Computed values

molybdenum nitride Mo2N in I4_1/amd, randomly placed H atoms on N sites, c = 6.2/100 per lattice site, or 19% relative to N sites only, static ions, directional average by PBEsol + Kubo-Greenwood (remark: not checked against measurements; the perfect host distorts too; even the perfect host changes shape in PBEsol, so it may not keep this structure) -> residual (zero-temperature) resistivity 55.9 μΩ cm, specific residual resistivity of the defects ρ_0/c 8.9 μΩ cm per % of sites
Al-Sc compound Al3Sc in Pm-3m, antisite disorder, long-range order parameter S = 0.74, with 1 fully ordered and 0 fully disordered, static lattice, directionally averaged by LDA + Kubo-Greenwood on PBEsol geometries (remark: not checked against measurements) -> residual (zero-temperature) resistivity 91.1 μΩ cm
rhodium silicide RhSi in P2_13, antisite disorder, long-range order parameter S = 0.75, with 1 fully ordered and 0 fully disordered, static lattice, directionally averaged by PBEsol + Kubo-Greenwood (remark: not checked against measurements; the true value may be far higher, owing to localization; may be somewhat high, as the method gives the perfect crystal a resistivity too; the host has few or slow carriers, so it may be off severalfold; the lattice partly rebuilt itself on relaxing; not fully relaxed) -> residual (zero-temperature) resistivity 313 μΩ cm
YSi in the amorphous state, melt-quenched, frozen ions by r²SCAN + Kubo-Greenwood on PBEsol geometries (remark: this method missed its lab check on glasses; a learned potential made the glass) -> residual electrical resistivity ρ_res 295 μΩ cm
Ir-Al compound IrAl in Pm-3m, randomly placed Ir atoms on Al sites, c = 2.8/100 per lattice site, or 6% relative to Al sites only, static ions, directional average by LDA + Kubo-Greenwood on PBEsol geometries (remark: not checked against measurements; spin-orbit coupling, which is left out, would probably raise it; a cell changed shape, which a film might not allow) -> residual (zero-temperature) resistivity 122 μΩ cm, specific residual resistivity of the defects ρ_0/c 43 μΩ cm per % of sites
Al3V in I4/mmm, randomly placed V atoms on Al sites, D022 structure, 6.2 per 100 lattice sites, or 8% of the Al sites, begun with parallel moments, atoms at rest, averaged over directions, two spin channels in parallel by PBEsol + Kubo-Greenwood (remark: not checked against measurements; spin mixing could raise it; unreliable and perhaps mostly an artifact, as the method gives even the perfect crystal a sizable resistivity; the host has few or slow carriers, so it may be off severalfold) -> residual (zero-temperature) resistivity 348 μΩ cm, specific residual resistivity of the defects ρ_0/c 56 μΩ cm per % of sites
Al-Ir compound Al3Ir in P6_3/mmc, antisite disorder, long-range order parameter S = 0.75, with 1 fully ordered and 0 fully disordered, static lattice, directionally averaged by LDA + Kubo-Greenwood on PBEsol geometries (remark: not checked against measurements; the perfect host distorts too; the lattice partly rebuilt itself on relaxing) -> residual (zero-temperature) resistivity 205 μΩ cm
W5Si3 in the amorphous state, melt-quenched, frozen ions by PBEsol + Kubo-Greenwood (remark: the same calculation in r2SCAN missed its lab check on glasses; a learned potential made the glass) -> residual electrical resistivity ρ_res 165 μΩ cm
nickel silicide Ni2Si in Pnma, randomly placed Si atoms on Ni sites, c = 6.2/100 per lattice site, or 9% relative to Ni sites only, static ions, directional average by r²SCAN + Kubo-Greenwood on PBEsol geometries (remark: not checked against measurements) -> residual (zero-temperature) resistivity 72.6 μΩ cm, specific residual resistivity of the defects ρ_0/c 12 μΩ cm per % of sites
Ta in Im-3m, randomly placed Si atoms on Ta sites, 3.0 per 100 lattice sites, atoms at rest, averaged over directions by r²SCAN + Kubo-Greenwood on PBEsol geometries (remark: not checked against measurements) -> residual (zero-temperature) resistivity 15.5 μΩ cm, specific residual resistivity of the defects ρ_0/c 5.2 μΩ cm per % of sites
Rh-Al compound RhAl in Pm-3m, randomly placed Ru atoms on Rh sites, c = 11.8/100 per lattice site, or 24% relative to Rh sites only, static ions, directional average by PBEsol + Kubo-Greenwood (remark: not checked against measurements; over 15% unsure, as the sampled cells differ; the extrapolation to zero broadening is over 20% unsure) -> residual (zero-temperature) resistivity 8.9 μΩ cm, specific residual resistivity of the defects ρ_0/c 0.75 μΩ cm per % of sites
nickel silicide NiSi2 in Fm-3m, antisite disorder, long-range order parameter S = 0.74, with 1 fully ordered and 0 fully disordered, static lattice, directionally averaged by r²SCAN + Kubo-Greenwood on PBEsol geometries (remark: not checked against measurements) -> residual (zero-temperature) resistivity 110 μΩ cm